Computed values

compound & case & functional & remark & result \\
\hline
bare amorphous HfO$_{2}$ surface & etch step *HfBr3 + HBr(g) → *HfBr3-Br + H (on 1 O), where Br is shared with Hf and Hf (HBr splitting its H-Br bond; once the site has reacted with 3 HBr), 1.19 nm² cell & r2SCAN+rVV10 & not checked against measurements; a higher saddle may lie on the way; a lower path may exist; a surface atom is also pulled from its site; one patch of a glass that a learned potential made; other bonds change too; the product isn't quite the equation's; the saddle covers only a later part of the step; the saddle covers only part of the step; the saddle may be that of another motion & reverse barrier 0.80 eV \\
gas-phase dissociative ionization e⁻ + VCl3(NHtBu) → VCl2(NHtBu) + Cl⁺ + 2 e⁻ & - & r2SCAN-D4//ωB97X-D3(BJ) & not checked against measurements & 0 K thermochemical threshold energy 16.78 eV \\
vitreous Al$_{2}$SiO$_{5}$ & reaction Al-O + HCl → Al-Cl + H-O of one molecule with one Al-O bond, at one 1.81 Å bond picked as typical, with the attacked Al bonded to 4 O, and the leaving O to 1 Si and 2 Al at angles of 112° and 122° to the bond, with the molecule beside it, before it reacts & r2SCAN+rVV10 & a learned potential made the glass; other bonds change too & net atomic charge on the attacked Al (Bader) 2.50 e; leaving O Bader charge -1.68 e; partial charge (Bader) on the molecule's Cl -0.46 e; QTAIM charge of the transferred H atom 0.42 e \\
Si–O bond cleavage in Si(OH)F$_{2}$-OSi(OH)$_{3}$ (a cluster model of SiO$_{2}$) by H$_{2}$F$_{3}$⁻ in aqueous solution & 3 further explicit waters, etchant at 1 mol/L, associative path & ωB97M-V/SMD//B3LYP-D4 & this method missed its lab check & gas-phase electronic term ΔE‡_gas of the Gibbs energy of activation at 25 °C 40.8 kJ mol⁻¹; contribution of implicit solvation to the free energy of activation at 25 °C -22.3 kJ mol⁻¹; zero-point energy contribution to the Gibbs free energy of activation at 25 °C 1.4 kJ mol⁻¹; thermal enthalpy correction to ΔG‡ (excluding ZPE) at 25 °C -5.3 kJ mol⁻¹; −TΔ‡S (25 °C) 13.2 kJ mol⁻¹ \\